Calculated properties

Crystal, Symmetry, Functional, Average bond length from Mg to its 16 closest atoms [angstrom]
Pt4Ag4MgPb3, No. 25, LDA, 3.178